InGa4As5 in I-4m2 / DFT-PBEsol / VRH shear modulus G 38.48 GPa / E_Hill 96.62 GPa / elastic constant C11 124.1 GPa / elastic constant C12 24.52 GPa / elastic constant C13 48.24 GPa / elastic constant C33 102.6 GPa